{"compound": "hydroxylated α-quartz SiO2(10-10) with 7.6 vicinal Si–OH per nm²", "system": "band of the Si-O stretch of O bonded to Hf and Si (mixed with the bend of OH bonded to Hf and Si; one mode per cell) at the reacting site after the step O-H* + HfCl4 → O-HfCl3* + HCl, cell covering 1.3 square nanometres", "method": "rev-vdW-DF2", "remark": "such values missed their lab check in r2SCAN+rVV10; the product may have lower forms", "harmonic frequency ω [cm⁻¹]": 1034}